r2SCAN+rVV10 run on MgTe (P63/m) finished: √⟨u_c²⟩ of Mg at 298 K = 0.154 angstrom, rms displacement of Mg perpendicular to c at 298 K = 0.168 angstrom, √⟨u_c²⟩ of Te at 298 K = 0.145 angstrom, rms displacement of Te perpendicular to c at 298 K = 0.171 angstrom